## TaC on top of AlGaN₂ (101̄0)
r2SCAN results
interface energy per unit area: 1.53 J/m2

## orthorhombic DyCl₃ (010) on cubic PbS (111)
r2SCAN+rVV10 with HSE06 band edges results
remark: 4f levels left out
VBM of the film relative to the substrate: -4.26 eV